r2SCAN+rVV10 run on substrate-free ZrO₂ film 16 cation layers thick, cut parallel to the (1̄01) plane of the monoclinic P21/c crystal, nothing adsorbed on either face (remark: not checked against measurements) finished: σ_surf along the 5.23 Å cell vector (tension-positive convention) = -3.54 N/m, in-plane surface stress normal to the 5.23 Å lattice vector (positive = tensile) = 1.87 N/m, shear surface stress along the 5.23 Å cell edge (absolute value) = 0.03 N/m